Computed values

Compound; Symmetry; Case; Theory; Result
rock-salt GeC; -; -; r2SCAN; mean atomic volume 10.3 Å³/atom
Al3V3N8; P-6; neutral N vacancy (next to 3 Al), 28-atom cell; PBEsol; "average outward breathing displacement of the defect's nearest neighbours -0.062 Å; maximum host-atom displacement 0.088 Å"
pyrite-type RuS2(001) surface; -; slab thickness = 11.2 Å; HSE06; ionisation energy 5.74 eV
WMo2S6; -; neutral vacant tungsten site in a sheet, 36 atoms per supercell; PBEsol; ionisation energy 5.61 eV